Sr2MnS2F2 [P-4m2, No. 115], Cr substituting for Mn, 1 out of 4; r2SCANh; computed energy separation between the highest filled and lowest empty states 1.555 eV; total spin magnetic moment of the cell 1 μ_B; largest single-site spin moment (m_max) 4.349 μ_B